Computed values

SCAN run on Al2SeS2 in Cc (remark: doubtful: it includes the strain energy of another functional's geometry) finished: energy of mixing from Al2S3 and Al2Se3 in the Imm2 structure = 5.465 meV/atom